DFT results

DFT-HSE06 run on SnSb2Te4, sheet, -0.8% biaxial strain in its plane (remark: doubtful: the step to a band edge, which was taken from another method's bands, may not hold here) finished: calculated Eg = 0.83 eV
optB86b-vdW run on CdHgSTe (R3m, No. 160) finished: calculated Eg = 0.00 eV